Calculated properties

In experiments on unstrained Mo3Os (A15, Pm-3n), the band gap is 0 eV (a metal, no gap). Within PBE, A15 Mo3Os (space group Pm-3n) (-2.4% biaxial strain in the (001) plane) is found to have a theoretical VBM–CBM gap of 0.00 eV.
Within PET-OMAD-S (machine-learned potential), AuSn3 (space group Pm-3m) is found to have an elastic tensor component C11 of 60.64 GPa, an elastic tensor component C12 of 64.50 GPa and an elastic tensor component C44 of 12.52 GPa.
Within PBEsol, palladium monosilicide (space group P213) (on the lattice of CoSi) is found to have an average nearest-neighbor distance ⟨d_NN⟩ of 2.343 angstrom and an average distance from the Pd site to its 13 nearest neighbors of 2.523 angstrom.
Within optB88-vdW, Li2NbPS6 (space group R3) is found to have a theoretical smallest direct gap of 0.866 eV.
CoNi2RuSi8 (space group Cmmm) (+1.5% biaxial strain in the (001) plane) was studied in GFN1-xTB (tight binding), where its volume equals 15.0 Å3/atom.
AlBrInP (space group P4mm) was studied in rev-vdW-DF2, where its E_form equals -0.27 eV atom⁻¹.
Mo2O12TeW (space group Cm) (-1.5% biaxial strain in the (001) plane) was studied in GLLB-SC, where its theoretical VBM–CBM gap equals 2.59 eV.
Within PBE+U, lithium nickel vanadate (space group Cmcm) is found to have a total magnetic moment per atom of 0.29 μB/atom.